When PdPtSb2 (P-3m1) is calculated with r²SCAN, the occupation n_5p per Sb atom is 3.2 and the Sb 5p-band center vs. EF (occupied states) is -3.95 eV. We ran r²SCAN on Ga₄ZnBa₃ (Pmmn) and found that its unscreened Drude plasma frequency ħω_p is 1.88 eV, its minimum Drude plasma frequency over polarization directions is 0.94 eV, its ħω of the lowest plasmon is 10.23 eV, its solar absorptivity of the opaque material is 50 %, its luminous transmittance of a 10 nm thick film is 23 % and its width of the photon-energy range with hyperbolic dispersion is 0.00 eV.